First-principles data

A (001) thin film of Sr₂CuO₄ (ca. 12 Å thick, in the ordered crystal's own setting, outermost Sr sites occupied by Ca) was studied in DFT (PBEsol), where its average nearest-neighbour interatomic distance equals 2.057 angstrom, its thickness between the outermost atoms equals 9.875 angstrom and its first-neighbor distance from a substitutional site to the film's host atoms equals 2.412 angstrom.